DFT results

| compound | case | functional | remark | energy relative to the adsorbed state B* [eV] |
|---|---|---|---|---|
| interstitial B in the subsurface of Si-terminated PtSi(011) | axes b < a < c, 1.3 B atoms/nm², most stable site up to 2.37 Å deep | BEEF-vdW on rescaled rev-vdW-DF2 geometries | the same calculation in rev-vdW-DF2 missed its lab check on pure metals; a host atom moved far off its site; reference state: metastable, as a structure with a displaced host atom lies lower | 0.42 |